First-principles data

Calculations on L10 CuNi(110) (3.5 Å thick layer) with MACE-MPA-0 (machine-learned potential) yield an E_surf of 1.74 J m⁻².
With DFT (PBE), we obtain for ordered W0.5Mo0.5Si2(110) (No. 67) (7.8 Å thick layer) (remark: doubtful: it includes the strain energy of another functional's geometry) an E_surf of 2.45 J m⁻².
Calculations on PbMgSSe(11-20) (No. 160) (4.0 Å thick layer) with PET-MAD-S 1.6 (machine-learned potential) yield an E_surf of 0.27 J m⁻².
Calculations on rubidium fluorosulfite(001) (No. 11) (13.6 Å thick layer) with DFT (PBE) (remark: doubtful: it includes the strain energy of another functional's geometry) yield an E_surf of 0.18 J m⁻².
Calculations on hcp copper(0001) (No. 194) (6.3 Å thick layer) with DFT (PBE) yield an E_surf of 1.33 J m⁻². Measurements on Cu (Fm-3m) find a mean surface energy of 1.6 J/m² (solid just below melting point, approximate).
Calculations on ordered Hg0.5Zn0.5Te(11-20) (No. 160) (6.7 Å thick layer) with DFT-LDA yield an E_surf of 0.32 J m⁻².
With DFT (PBEsol), we obtain for the (001) surface plane of galena (lead monosulfide) (No. 225) (18.1 Å thick layer) (remark: doubtful: it includes the strain energy of another functional's geometry) an E_surf of 0.23 J m⁻².
Calculations on SnGeSb2Te5(010) (No. 8) (6.1 Å thick layer) with r2SCAN+rVV10 (remark: doubtful: it includes the strain energy of another functional's geometry) yield an E_surf of 0.25 J m⁻².
Calculations on ordered Ga0.25Al0.75P0.25As0.75(010) (No. 8) (4.0 Å thick layer) with WC yield an E_surf of 0.67 J m⁻².
Calculations on the (010) surface of WRuO4 (Cmmm) (13.7 Å film) with DFT (PBE) (remark: doubtful: it includes the strain energy of another functional's geometry) yield an E_surf of 0.98 J m⁻².
Calculations on B1 lithium hydride(110) (5.7 Å thick layer) with WC (remark: doubtful: it includes the strain energy of another functional's geometry) yield an E_surf of 0.78 J m⁻².
Calculations on ordered Hf0.5Ti0.5NbC2(010) (No. 12) (7.9 Å thick layer) with SevenNet-l3i5 (machine-learned potential) yield an E_surf of 2.88 J m⁻².
Calculations on PdFeSi2(001) (No. 4) (4.7 Å thick layer) with DFT-LDA (remark: doubtful: it includes the strain energy of another functional's geometry) yield an E_surf of 1.71 J m⁻².
Calculations on ordered InP0.8Sb0.2(100) (No. 119) (8.5 Å thick layer) with optB88-vdW (remark: doubtful: it includes the strain energy of another functional's geometry) yield an E_surf of 0.64 J m⁻².
With DFT (PBE), we obtain for FeSi-type manganese silicide(001) (4.5 Å thick layer) an E_surf of 2.00 J m⁻².
Calculations on the (010) surface of TiHf2NbC4 (C2/m) (6.4 Å film) with PET-MAD-S 1.6 (machine-learned potential) yield an E_surf of 3.64 J m⁻².
Calculations on hcp nickel(10-10) (6.5 Å thick layer) with DFT (PBE) yield an E_surf of 1.96 J m⁻². In experiments on Ni (Fm-3m), the mean surface energy is 2.28 J/m² (solid-vapor surface).
Calculations on fcc elemental iron(001) (No. 225) (7.0 Å thick layer) with MEAM (force field) (remark: not the ground state) yield an E_surf of 2.35 J m⁻². In experiments on Fe (γ, Fm-3m), the mean surface energy is 2.1 J/m² (polycrystal).
With DFT (PBE), we obtain for bcc elemental potassium(111) (7.5 Å thick layer) (remark: doubtful: it includes the strain energy of another functional's geometry) an E_surf of 0.13 J m⁻². In experiments on K (Im-3m), the mean surface energy is 0.12 J/m².
Calculations on AlGaO3(11-20) (No. 161) (9.8 Å thick layer) with PBE+D3(BJ) (remark: doubtful: it includes the strain energy of another functional's geometry) yield an E_surf of 2.08 J m⁻².
With DFT-LDA, we obtain for the (11-20) surface of PtTe2 (P-3m1) (6.1 Å film) an E_surf of 0.92 J m⁻².
Calculations on wurtzite gallium(III) antimonide(11-20) (No. 186) (10.7 Å thick layer) with SevenNet-0 (machine-learned potential) yield an E_surf of 0.33 J m⁻².
With DFT (PBE), we obtain for ordered In0.6Al0.4P(11-20) (No. 160) (8.2 Å thick layer) an E_surf of 0.62 J m⁻².
With MACE-MPA-0 (machine-learned potential), we obtain for rutile iridium(IV) oxide(100) (6.7 Å thick layer) an E_surf of 1.70 J m⁻².
With DFT (PBEsol), we obtain for gold sesquioxide(010) (No. 43) (12.8 Å thick layer) an E_surf of 1.30 J m⁻².
Calculations on PdNiSi(110) (No. 216) (3.9 Å thick layer) with DFT (PBE) yield an E_surf of 1.33 J m⁻².
With MACE-MPA-0 (machine-learned potential), we obtain for Ga2NbSc(110) (No. 123) (6.1 Å thick layer) an E_surf of 1.29 J m⁻².
Calculations on the (100) surface of MnP-type CrP (Pnma) (10.6 Å film) with optB88-vdW (remark: doubtful: it includes the strain energy of another functional's geometry) yield an E_surf of 2.79 J m⁻².
Calculations on NbScY2O7(010) (No. 8) (9.6 Å thick layer) with DFT (PBE) yield an E_surf of 1.16 J m⁻².
Calculations on the (010) surface of marcasite-type RuSb2 (Pnnm) (6.7 Å film) with r2SCAN meta-GGA yield an E_surf of 1.13 J m⁻².
Calculations on the (11-20) surface of NaYF4 (R-3m) (7.7 Å film) with WC (remark: doubtful: it includes the strain energy of another functional's geometry) yield an E_surf of 0.46 J m⁻².
Calculations on the (110) surface of K2Se3 (Cmc21) (17.9 Å film) with DFT (PBE) (remark: doubtful: it includes the strain energy of another functional's geometry) yield an E_surf of 0.11 J m⁻².